Simulation summary

We ran PBEsol on O at the Σ9 (221)[1-10] symmetric tilt grain boundary in bcc Mo (1.12 solute atoms per nm²) (remark: the same calculation in r2SCAN missed its lab check) and found that its E_seg at the most stable site (reference: most stable site in bulk Mo, negative = bound) is -2.80 eV.